- SrGe2 (Pnma): TASK computed min. direct gap minus Eg (TASK mGGA) 0.24 eV
- Mg2HgTe3 (Cc): TASK computed min. direct gap minus Eg (TASK mGGA) 0.00 eV
- Cu2HgS3SeSi (Cm): TASK computed min. direct gap minus Eg (TASK mGGA) 0.00 eV
- Ba2GeS2Se2 (Ama2): TASK computed min. direct gap minus Eg (TASK mGGA) 0.15 eV
- CaP (P-62m): TASK computed min. direct gap minus Eg (TASK mGGA) 0.98 eV
- Na2NbF7 (C2/c): TASK computed min. direct gap minus Eg (TASK mGGA) 0.00 eV
- AgRhS2 (P21/m): TASK computed min. direct gap minus Eg (TASK mGGA) 0.22 eV
- Lu2O5Ti (Cmcm): TASK computed min. direct gap minus Eg (TASK mGGA) 0.11 eV